Simulation summary

Co3P4 [Immm] / DFT (LDA) / density of states within about 0.2 eV of the Fermi level: 0.691 states/eV per atom
rutile tantalum dioxide [P42/mnm], -2.4% biaxial strain in the (110) plane / TPSS / density of states within about 0.2 eV of the Fermi level: 0.343 states/eV per atom
UPd5Al2 [I4/mmm] / PBEsol+SOC / net moment: 0.21 μB per atom
monoclinic Ru2Nb2C3 [C2/m] / DFT (r2SCAN) / computed band gap: 0.00 eV
tetragonal CaWSe4 [I41/a] / DFT (r2SCAN) / energy of formation: -0.83 eV per atom
tetragonal MgSc2Pb2 [P4/mbm] / SevenNet-l3i5 (machine-learned potential) / energy of formation: -0.32 eV per atom
tetragonal Ca5Au4Al [P4/mmm], on the lattice of Ca5Au4In / MS-B86bl / density of states within about 0.2 eV of the Fermi level: 0.655 states/eV per atom
CsCoC4O4 [I-4] / DD-r2SCANH / computed band gap: 6.76 eV
tetragonal Na2LiSbSe4 [I-4], on the lattice of Na2LiPSe4 / DFT-PBEsol / hole mass (harmonic mean over directions): 0.782 m_e / median energy of the optical transitions: 4.361 eV
RhTeBr [C2/m] / PET-OMat-S+D3(BJ) (machine-learned potential) / energy of formation: -0.55 eV per atom
monoclinic TaNi7 [C2/m] / DFT (r2SCAN) / mean distance from the Ni site to its 12 nearest neighbours: 2.515 Å
orthorhombic TiTaNi2Al4 [Pmm2] / PET-OMat-S (machine-learned potential) / bulk modulus: 136 GPa
triclinic Ti2VTe4 [P-1] / DFT (r2SCAN) / net moment: 0.29 μB per atom
hexagonal MnS2 (manganese disulfide) [P63mc], -1.2% biaxial strain in the (0001) plane / optPBE-vdW / net moment: 0.97 μB per atom
Ba3CaHf2Se8 [P-3m1] / M05-2X / computed band gap: 5.01 eV
monoclinic MgCu7O8 [Cm] / SevenNet-l3i5 (machine-learned potential) (remark: doubtful: it relaxed to a cell whose proportions differ from the given one's by over 8%; without LO-TO splitting) / top optical phonon: 502 cm⁻¹